Simulation summary

Q: What does r2SCAN+rVV10 give for anatase TiO₂ co-doped with 4 Mg and 8 Ta on Ti sites per 12 formula units (lowest arrangement found, stress-free, space group P-1, the ideal anatase cell's axes a ≤ b) (remark: this method missed its lab check)?
A: The soft-mode share of the ionic permittivity along c is 0.44.